Compound; Space group; System; Method; Largest persistent d-electron local moment in the paramagnet [μ_B]; Instantaneous d-shell moment (maximum over sites) [μ_B]
CrPt₆Sb; No. 123; neutral Pt-site vacancy (next to 2 Cr, 8 Pt and 2 Sb), 32 atoms per supercell; PBEsol+DMFT; 3.841; 4.010
D03 Fe₃Ge; -; Al substitutional on Ge, on 1 of 8 sublattice sites; PBEsol+DMFT; 2.387; 2.635